Calculated properties

MgSiN2 (Cm) by HSE06 (remark: doubtful) => electron effective mass 0.48 m0
ordered Ba0.5Sr0.5Cl2 (P4/mmm), (110)-plane biaxial strain: +2.4% by TASK (remark: doubtful) => electron effective mass 0.87 m0